compound, symmetry, system, method, remark, calculated energy band gap [eV], lab value
GaInHgSe2, P3m1, -, HSE06, -, 1.45, -
Os2LaSi2, I4/mmm, -, r2SCAN, -, 0.00, -
ordered Hf0.5Ti0.5Cl2, Pmmn, -, HSE06, -, 1.30, -
SnCdNa2O4, P2/m, -, HSE06, -, 2.81, -
calcium nitride fluoride (Ca2NF), Fd-3m, -, HSE06, -, 3.00, -
OsCa2H7, Fmm2, -, r2SCAN, -, 0.00, -
Ti2DyO5, Pbam, spin-unpolarized, r2SCAN, 4f levels left out, 0.00, -
KGeSiH, C2/m, -, HSE06, -, 1.63, -
BTON (BaTaO2N), Pmc21, -, HSE06, -, 2.35, "BaTaO2N (Pm-3m): optical gap 1.9 eV (powder, optical absorption edge)"
Ga2SrI4, Cmmm, -, DD-RSH-CAM with spin-orbit coupling, -, 2.07, -
ordered Ga0.5Al0.5Sb, P3m1, start: r²SCAN, GW (G₀W₀@r²SCAN), -, 1.01, -
SnRa2Cs2Te, P21/m, -, HSE06, -, 0.44, -
potassium cyanide (KCN), Imm2, -, HSE06, -, 7.22, -
orthorhombic ZnSb, Pbca, -, HSE06, -, 0.59, "band gap 0.56 eV (orthorhombic, 0 K)"
NaCa2ScO4, Fmm2, -, HSE06, -, 5.61, -
Zr2SiPS2, P-4m2, -, r²SCAN+rVV10, -, 0.00, -